Formula; Symmetry; System; Method; Remark; (+/0) CTL above the VBM [eV]; (+/0) CTL below the CBM [eV]; (0/-) CTL above the VBM [eV]; (0/-) CTL below the CBM [eV]; (-/3-) CTL above the VBM [eV]; (-/3-) CTL below the CBM [eV]
orthorhombic CuBSe2; Pna21; Se antisite on the B site; HSE; further charges may be stable; 0.30; 2.31; 0.72; 1.89; 1.87; 0.73